- zincite (zinc monoxide), N_O-F_O, Cs-symmetric defect, net charge 0: RPBE at r2SCAN's lattice N–Zn separation averaged over 4 neighbours of the defect's nitrogen atom (72-site supercell, single-k-point sampling) 1.906 Å, F–Zn separation averaged over 3 neighbours of the defect's fluorine atom (72-site supercell, single-k-point sampling) 2.135 Å